Simulation summary

S substituting for one Ir atom 0.7 Å beneath the stepped Ir(211) surface, S shifts off the site during geometry optimization by rev-vdW-DF2 (remark: metastable, as the impurity lies lower away from the site) -> vertical position of S above the clean surface's outermost atoms 0.55 Å, displacement Δr of S from its nominal lattice site 2.08 Å, S–Ir NN distance 2.24 Å, net Bader charge of S -0.18 e, max. host atom displacement 0.12 Å
Si-terminated IrSi(011) with one Ir atom 0.6 Å below the surface replaced by S, c > a > b cell setting, S does not stay on the site when relaxed by rev-vdW-DF2 -> vertical position of S above the clean surface's outermost atoms 0.89 Å, displacement Δr of S from its nominal lattice site 1.70 Å, S–Si NN distance 2.23 Å, S–Ir NN distance 2.38 Å, net Bader charge of S -0.74 e, max. host atom displacement 0.42 Å
Al/Ni-terminated NiAl(110) with one outermost Al atom replaced by S, S shifts off the site during geometry optimization by rev-vdW-DF2 -> vertical position of S above the clean surface's outermost atoms 0.58 Å, displacement Δr of S from its nominal lattice site 1.06 Å, S–Ni NN distance 2.22 Å, S–Al NN distance 2.29 Å, net Bader charge of S -0.90 e, max. host atom displacement 0.23 Å
one sulfur atom incorporated in MnP-type RhSi at the silicon lattice site 2.6 Å below the (011) surface terminated by silicon, b < a < c setting by rev-vdW-DF2 -> vertical position of S above the clean surface's outermost atoms -2.54 Å, displacement Δr of S from its nominal lattice site 0.05 Å, S–Rh NN distance 2.33 Å, S–Si NN distance 2.75 Å, net Bader charge of S -0.33 e, max. host atom displacement 0.14 Å
atomic S on the Al/Sc-terminated Al3Sc(111) surface, 1.1 S atoms/nm², most stable site by rev-vdW-DF2 -> vertical position of S above the clean surface's outermost atoms 1.55 Å, S–Al NN distance 2.35 Å, S–Sc NN distance 2.47 Å, net Bader charge of S -1.41 e
S in place of one Ni atom in the top plane of the Ni-terminated δ-Ni2Si(100) surface, axes b < a < c, S relaxes off the site by rev-vdW-DF2 (remark: run without spin, though it may be magnetic; metastable, as the impurity lies lower away from the site) -> vertical position of S above the clean surface's outermost atoms 0.95 Å, displacement Δr of S from its nominal lattice site 2.08 Å, S–Ni NN distance 2.18 Å, S–Si NN distance 2.19 Å, net Bader charge of S -0.79 e, max. host atom displacement 0.33 Å
Al-terminated Al3Ta(110) with one Ta atom 4.0 Å below the surface replaced by S, S shifts off the site during geometry optimization by rev-vdW-DF2 -> vertical position of S above the clean surface's outermost atoms -3.87 Å, displacement Δr of S from its nominal lattice site 0.97 Å, S–Al NN distance 2.36 Å, net Bader charge of S -1.93 e, max. host atom displacement 0.19 Å
substitutional S at the W site 1.2 Å below the Si-terminated (112) surface of tetragonal WSi2, S shifts off the site during geometry optimization by rev-vdW-DF2 (remark: metastable, as the impurity lies over 1 eV lower away from the site) -> vertical position of S above the clean surface's outermost atoms -0.67 Å, displacement Δr of S from its nominal lattice site 1.20 Å, S–Si NN distance 2.30 Å, net Bader charge of S -1.18 e, max. host atom displacement 0.96 Å